Neutral antisite Ga on the Al sublattice (GaAl) in BeGaAlTe$_{4}$ (space group No. 82) (35-atom cell, from the pure elements) was studied in r²SCAN, where its E$_{form}$ equals 0.36 eV.

Within r²SCAN, a neutral Ru vacancy (next to 6 Co, 1 Nb, 2 Ru and 3 Ta) in Ta2NbRu4Co5 (space group Pm) (24-atom cell, from the pure elements) is found to have an E$_{form}$ of 2.24 eV.